Simulation summary

| Crystal | Case | Theory | Remark | Result |
|---|---|---|---|---|
| H–Si(100)(2×1) with one Si–H bond per dimer atom | band of the bend of CH bonded to two C (the 3rd highest in wavenumber of 9 such; 2 modes per cell) at the reacting site after the step Si-H* + SiPh(OMe)3 → Si-SiPh(OMe)2* + MeOH, supercell cross-section 1.2 nm² | r2SCAN+rVV10 | the product may have lower forms | harmonic wavenumber of the band's lowest mode 1180 cm-1; harmonic wavenumber of the band's highest mode 1206 cm-1 |
| bare α-Al2O3(0001) | band of the rock of CH3 bonded to N (the 4th highest in wavenumber of 4 such; 5 modes per cell) at the reacting site after the step SiMe2(NMe2)2 → SiMe2(NMe2)* + NMe2*, 1.4 nm² cell | r2SCAN+rVV10 | such values missed their lab check in r2SCAN+rVV10; other bonds also changed, which the equation doesn't show; the product may have lower forms | harmonic wavenumber of the band's lowest mode 1089 cm-1; harmonic wavenumber of the band's highest mode 1155 cm-1 |
| amorphous SiO2 with 4.1 OH per nm² | band of the Si-O stretch of OH bonded to Si (the lower in wavenumber of 2 such; 2 modes per cell) at the reacting site after the step O-H* + SiMe3(OMe) → O-SiMe2(OMe)* + CH4, 1.5 nm² cell | r2SCAN+rVV10 | such values missed their lab check in r2SCAN+rVV10; one small patch, and a learned potential made the glass; the product may have lower forms | harmonic wavenumber of the band's lowest mode 933 cm-1; harmonic wavenumber of the band's highest mode 964 cm-1; harmonic wavenumber (as seen by a field normal to the surface) 963 cm-1; harmonic wavenumber (as seen by a field parallel to the surface) 956 cm-1 |
| β-Si3N4(0001) with 6.0 NH2 and 6.0 NH per nm² | band of the Si-N stretch of NH2 bonded to Si (mixed with the Si-N stretch of NH2 bonded to Hf and Si; 2 modes per cell) at the reacting site before the step N-HfCl2(NH2)* + NH3 → N-HfCl(NH2)2* + HCl (earlier: HfCl4 binds at N-H and loses Cl as HCl, then NH3 replaces the grafted group's Cl with NH2, releasing HCl), 1.5 nm² cell | r2SCAN+rVV10 | such values missed their lab check in r2SCAN+rVV10; less sure, as it couples to atoms that were held | harmonic wavenumber of the band's lowest mode 814 cm-1; harmonic wavenumber of the band's highest mode 819 cm-1 |
| adsorbate-free Mo(110) | band of the symmetric stretch of H bonded to Mo and Si (mixed with the antisymmetric stretch of H bonded to Mo and Si; 2 modes per cell) at the reacting site after the step SiH4 → SiH3* + H*, supercell cross-section 1.1 nm² | r2SCAN+rVV10 | such values missed their lab check in r2SCAN+rVV10; the product may have lower forms | harmonic wavenumber of the band's lowest mode 1509 cm-1; harmonic wavenumber of the band's highest mode 1515 cm-1 |